Simulation summary

crystal & system & theory & lower bound on the transition state's imaginary frequency [cm-1] \\
\hline
α-cristobalite SiO2(101) with 4.9 single silanols per nm² & reaction O-Hf(OEt)3* + H2O → O-Hf(OH)(OEt)2* + EtOH (co-reactant's ligand exchange; following O-H* + Hf(OEt)4 → O-Hf(OEt)3* + EtOH; the grafted Hf is bonded to one O and one OH of the surface), 1.63 nm² cell & r²SCAN+rVV10 & 248 \\